Computed values

PET-OMAD-S (machine-learned potential) run on ordered WS1.5Se0.5, free-standing 2D crystal, both in-plane lattice constants changed by +1% finished: strain energy per atom = 3.133 meV atom⁻¹, mean in-plane stress (σxx + σyy)/2 (negative in compression) = 1.693 N/m